With MACE-MPA-0 (machine-learned potential), we obtain for fcc Ca in Fm-3m (+1.5% uniaxial strain along [111]) an energy relative to the unstrained structure of 1.084 meV per atom and a uniaxial stress (tension positive) of 0.540 GPa.